LAK run on Bi3PbIn4 (I4/mcm), r2SCAN structure (remark: without dispersion, so weakly bound layers or chains may lie too far apart) finished: Sharvin conductance per unit area through the (001) plane = 0.173 ×10¹⁵ S/m², Sharvin conductance per unit area through the (100) plane = 0.386 ×10¹⁵ S/m², Sharvin conductance per unit area through the (110) plane = 0.364 ×10¹⁵ S/m², Sharvin conductance per unit area through the (101) plane = 0.343 ×10¹⁵ S/m², Sharvin conductance per unit area through the (111) plane = 0.345 ×10¹⁵ S/m²
r²SCAN run on A15 Mo3Ge, r2SCAN structure finished: Sharvin conductance per unit area through the (001) plane = 0.820 ×10¹⁵ S/m², Sharvin conductance per unit area through the (110) plane = 0.783 ×10¹⁵ S/m², Sharvin conductance per unit area through the (111) plane = 0.784 ×10¹⁵ S/m²
r2SCAN+SOC run on Rh2CaB2 (Fddd), r2SCAN structure, axes a < b < c finished: Sharvin conductance per unit area through the (111) plane = 0.193 ×10¹⁵ S/m²
HSE06 run on Ru7Lu4Ge6 (Im-3m), r2SCAN structure finished: Sharvin conductance per unit area through the (001) plane = 0.287 ×10¹⁵ S/m², Sharvin conductance per unit area through the (110) plane = 0.309 ×10¹⁵ S/m², Sharvin conductance per unit area through the (111) plane = 0.321 ×10¹⁵ S/m²
r2SCAN+SOC run on C49 HfSi2 (Cmcm), r2SCAN structure, axes c < a < b finished: Sharvin conductance per unit area through the (111) plane = 0.372 ×10¹⁵ S/m²
HSE06 run on CuMg2 (Fddd), with a the shortest axis and c the longest (remark: not checked against measurements) finished: Sharvin conductance per unit area through the (111) plane = 0.568 ×10¹⁵ S/m², orientation-averaged ballistic conductance per unit area = 0.536 ×10¹⁵ S/m²
r2SCAN+SOC run on BiCu (Pmma), r2SCAN structure, axes b < a < c (remark: without dispersion, so weakly bound layers or chains may lie too far apart) finished: Sharvin conductance per unit area through the (111) plane = 0.336 ×10¹⁵ S/m²
r2SCAN+SOC run on LiRhSn4 (I4/mcm), r2SCAN structure finished: Sharvin conductance per unit area through the (001) plane = 0.299 ×10¹⁵ S/m², Sharvin conductance per unit area through the (100) plane = 0.142 ×10¹⁵ S/m², Sharvin conductance per unit area through the (110) plane = 0.141 ×10¹⁵ S/m², Sharvin conductance per unit area through the (101) plane = 0.212 ×10¹⁵ S/m², Sharvin conductance per unit area through the (111) plane = 0.191 ×10¹⁵ S/m²